We ran HSE06 on the complex formed by yttrium on the germanium site and an oxygen monovacancy (YGe–VO) in quartz-type GeO2 (remark: a lower state of Y_Ge–v_O(+2) may be missing) and found that its transition level above valence band (+2/+1) is 0.93 eV and its transition level below conduction band (+2/+1) is 4.54 eV. When the (110) surface of BaAl4S7 [Pmn21] (ending in S over Ba, from the bulk band edges) is calculated with HSE06, the electron affinity is 2.59 eV. We ran r2SCAN on the complex formed by strontium on the hafnium site and titanium on the hafnium site (SrHf–TiHf) in ZrHfO4 [Pc, #7] (modeled as an ordered alloy) (remark: the host may rearrange around Sr_Hf–Ti_Hf(0)) and found that its binding energy (positive if they attract) (Sr_Hf(0) + Ti_Hf(0) → Sr_Hf–Ti_Hf(0)) is 0.68 eV. We ran HSE06 on the aluminum interstitial (Al_i) in Dy2O3 [Ia-3, #206] and found that its zero phonon line (hole capture at charge +2) is 4.22 eV, its relaxation energy (hole capture at charge +2) is 1.05 eV, its mean phonon energy (hole capture at charge +2) is 49 meV, its lower bound on the Huang Rhys factor (hole capture at charge +2) is 21.4, its classical barrier to nonradiative capture (hole capture at charge +2) is 2.39 eV and its emission peak if radiative (hole capture at charge +2) is 3.17 eV.